* antifluorite Li$_2$Se: r²SCAN ε$_∞$ 4.01, ε$_0$ − ε$_∞$ 3.57, refraction index 2.00, optical birefringence 0.000, normal-incidence reflectance below the band gap 0.111, electronic polarizability 6.40 Å³ per formula unit
* Cd2TeSe (R3m): HSE06 ε$_∞$ 6.67, refraction index 2.58, optical birefringence 0.003, normal-incidence reflectance below the band gap 0.195, electronic polarizability 19.6 Å³ per formula unit
* AuCuS$_4$ (No. 13), temperature: 300 K: r²SCAN lattice thermal conductivity 6.8 W/mK, lattice thermal conductivity without isotope scattering 6.8 W/mK, phonon thermal conductivity for a grain size of 100 nm 3.4 W/mK, phonon thermal diffusivity 3.5 mm²/s, volumetric heat capacity at constant volume 1.95 MJ/(m³ K), heat-capacity-weighted relative anharmonic linewidth (% of phonon frequency) 2.2
* GaMg$_2$CuS$_4$ (No. 121): r²SCAN maximum phonon frequency 425 cm-1, highest LO phonon frequency at Γ 424 cm-1, mean vibrational frequency 232 cm-1, first-moment Debye temperature 445 K, largest gap in the phonon spectrum 0 cm-1, E$_{ZPE}$ 43.2 meV atom⁻¹
* Cu$_3$Ho$_3$Sb$_4$ (No. 220), temperature: 300 K: r²SCAN lattice thermal conductivity 2.1 W/mK, lattice thermal conductivity without isotope scattering 2.1 W/mK, phonon thermal conductivity for a grain size of 100 nm 1.4 W/mK, phonon thermal diffusivity 1.1 mm²/s, volumetric heat capacity at constant volume 1.86 MJ/(m³ K), heat-capacity-weighted relative anharmonic linewidth (% of phonon frequency) 1.3
* Al$_2$SrO$_4$ (No. 5): r²SCAN elastic modulus c$_{46}$ 3.3 GPa
* double perovskite WMnCa$_2$O$_6$: r2SCAN+U average on-site harmonic force constant for calcium 123 N/m, average on-site harmonic force constant for manganese 142 N/m, average on-site harmonic force constant for tungsten 611 N/m, average on-site harmonic force constant for oxygen 200 N/m
* Ca$_4$P$_2$Te (No. 122), p-type carriers: r2SCAN with spin–orbit coupling Seebeck coefficient at 900 K and a carrier concentration of 1e+18 cm⁻³ 628 μV/K, Seebeck coefficient at 900 K and a carrier concentration of 1e+19 cm⁻³ 430 μV/K, Seebeck coefficient at 900 K and a carrier concentration of 1e+20 cm⁻³ 243 μV/K, Seebeck coefficient at 900 K and a carrier concentration of 1e+21 cm⁻³ 99 μV/K